First-principles data

1. alpha-quartz GeO₂ (P3₁21), aluminum atom occupying a germanium lattice site next to an oxygen vacancy defect, charge +1, atom: Al with 4 O at 1.70 to 1.97 Å, part of the defect: r2SCAN Bader charge of Al (ground state) 2.50 e